DFT results

| Crystal | Space group | Case | Theory | Remark | me* [m_0] |
|---|---|---|---|---|---|
| CsAsCl6 | R-3m, rhombohedral | - | r²SCAN | - | 0.75 |
| C10H12P2O4 | P-1 | - | r²SCAN+D4 | - | 1.56 |
| HfSn3O8 | C222, orthorhombic | lattice parameters set to Sn3GeO8 values | GGA-PBEsol | - | 0.34 |
| Sr10N4SeS3 | P1, triclinic | under biaxial strain of -3% in the (010) plane, other dimensions fixed | r²SCAN+D3(BJ) | - | 0.34 |
| Sn2MgI6 | C2/m, monoclinic | - | HLE17 | - | 0.59 |
| C4H6N4O3S2 | P-1 | -1% biaxial strain in the (100) plane | HSE06+D3(BJ) | doubtful | 2.93 |
| IrLiSi2O6 | R3, rhombohedral | - | r²SCAN | - | 2.04 |
| HgI | I4/mmm | - | LDA | - | 0.20 |
| W2S3Se | Cm | - | r²SCAN+D3(BJ) | doubtful | 0.54 |
| MgCd4Zn3S8 | P3m1 | - | GLLB-SC | - | 0.21 |
| Zn2PbCs2S4 | C2/m, monoclinic | biaxially strained by +1.6% in the (001) plane | r²SCAN | - | 0.51 |
| C22H24S2 | P-1 | - | rVV10 | doubtful | 3.55 |